DFT results

Calculations on a P4₂/mnm TiO₂(100)/Ia3̄ Gd₂O₃(110) heterostructure with r²SCAN+rVV10 with HSE06 band edges (remark: 4f levels left out) yield an Ev(TiO₂) - Ev(Gd₂O₃) of 0.11 eV and an Ec(TiO₂) - Ec(Gd₂O₃) of -1.90 eV.
Calculations on a 1L WS₂ channel with an a-Mg₀.₅Si₀.₅O₁.₂₉N₀.₁₄ dielectric with dielectric-dependent PBE0 (remark: a learned potential made the glass; this method failed its lab check) yield a theoretical forbidden gap width of the dielectric of 6.699 eV.
Calculations on a GaN channel with an a-Sr₀.₇Mg₀.₃O dielectric with r²SCAN with hybrid band edges (remark: a learned potential made the glass) yield an Ev(GaN) - Ev(Sr₀.₇Mg₀.₃O₁) of 0.287 eV.
Calculations on Cmcm YGe(001) on P-62m TaN(10-11) with r²SCAN+rVV10 yield a W_sep of 2.09 J/m^2, a minimum interfacial distance of 2.18 Å and a contact potential of -0.90 eV.
Calculations on a Pm3̄m LaSn₃(110)/R3m MoS₂(0001) junction with r²SCAN+rVV10 yield a minimum interfacial distance of 3.00 Å and an interface dipole Δ of -1.39 eV.
With r²SCAN+rVV10 with HSE06 band edges, we obtain for a Pnnm Bi₂O₂S(110)/R3̄m GeSb₂Te₄(0001) heterostructure an Ev(Bi₂O₂S) - Ev(GeSb₂Te₄) of -0.55 eV.
Calculations on a film of Pm3̄m NdZn(111) on R3̄m Ca₂AsI(0001) with r²SCAN+rVV10 with HSE06 band edges (remark: this method failed a lab check: a barrier's change between two metals on one substrate; 4f levels left out) yield a φBn of 0.98 eV and a φBp of 1.12 eV.
With r²SCAN+rVV10 with HSE06 band edges, we obtain for an I4̄2d AgAlSe₂(101)/I4̄2d CdSnP₂(101) heterostructure (remark: this method missed its lab check) an Ev(AgAlSe₂) - Ev(CdSnP₂) of -0.38 eV and an Ec(AgAlSe₂) - Ec(CdSnP₂) of 0.73 eV.
Calculations on the interface of C54-TiSi2(111) on Si(001) with HSE06 (remark: an idealized interface; the same calculation in r2SCAN failed its lab check) yield an electron SBH of 0.49 eV and a Schottky barrier height for holes of 0.66 eV.
Calculations on TaIr₃/GaSb(001) with r²SCAN with HSE06 band edges (remark: this method failed its lab check) yield a φBn of 0.56 eV and a φBp of -0.02 eV.
Calculations on a Pm3̄m Pd₃Sn(111)/P6₃/mmc Re(0001) junction with r²SCAN+rVV10 yield a W_sep of 4.08 J/m^2, a minimum interfacial distance of 2.76 Å and a contact potential of -0.26 eV.
Calculations on a P4̄m2 AlGaAs₂(112) [zincblende (110)]/I4̄2d ZnSiAs₂(110) heterostructure, fit 3 with r²SCAN+rVV10 (remark: not checked against measurements) yield an Ev(AlGaAs₂) - Ev(ZnSiAs₂) of -0.12 eV and an Ec(AlGaAs₂) - Ec(ZnSiAs₂) of -0.08 eV.
With r²SCAN+rVV10, we obtain for Bi(0001) on Hf-ended HfB2(0001) (aluminium diboride structure) a W_sep of 1.68 J/m^2 and an interface spacing of 2.53 Å.
Calculations on a Fm3̄m Pd(110)/Fddd Sc₂Se₃(001) junction with r²SCAN+rVV10 yield a minimum interfacial distance of 2.56 Å and an interface dipole Δ of 0.31 eV.
With r²SCAN+rVV10, we obtain for a P6₃mc MoN(101̄1)/Pnma BaCu₂S₂(100) junction (remark: this method failed a lab check: work of separation) a W_sep of 2.33 J/m^2.
With r²SCAN with HSE06 band edges, we obtain for Er₃Si₅/Si(110), with Pt segregation (remark: this method failed its lab check; 4f levels left out) a φBn of 0.56 eV and a φBp of 0.56 eV.